First-principles data

r2SCAN+rVV10 predicts that the (1 0 0) surface plane of Heusler Cu2HfAl has a surface energy per unit area of 2.3 J/m².
r2SCAN gives the (1 2 1) surface plane of Sc-Au compound ScAu4 (I4/m, no. 87) a work function of 4.7 eV.
r2SCAN gives the (1 1 0) surface plane of Li-Sc-Os compound LiSc2Os (Fm-3m, no. 225) a surface energy per unit area of 1.6 J/m².
r2SCAN gives the (30-34) surface plane of Sc-Au-Al compound ScAuAl (P-62c, no. 190) a work function of 3.8 eV.